First-principles data

Ti at the (10-13)[1-210] symmetric tilt grain boundary in hcp Ru, 1.5 solute atoms per nm²
functional: GGA-PBEsol
remark: the same calculation in r2SCAN missed its lab check
segregation energy from its most stable site in bulk Ru (negative if bound) (most stable site): -0.44 eV